| Compound | Case | Theory | Remark | Harmonic wavenumber [cm-1] | Anharmonic wavenumber (Morse estimate) [cm-1] | Harmonic wavenumber with D in place of H [cm-1] |
|---|---|---|---|---|---|---|
| amorphous SiO₂ surface with 4.1 OH groups per nm² | band of the symmetric C-H stretch of CH3 bonded to C (one mode per cell) at the reacting site before the step O-H* + O-Ru(EtCp)* → (O)2Ru* + EtCpH (earlier: Ru(EtCp)(dmpd) binds at O-H and loses dmpd as Hdmpd; dmpd = 2,4-dimethylpentadienyl), 1.5 nm² cell | r2SCAN+rVV10 | such values missed their lab check in r2SCAN+rVV10; one small patch, and a learned potential made the glass | 3019 | 2892 | 2169 |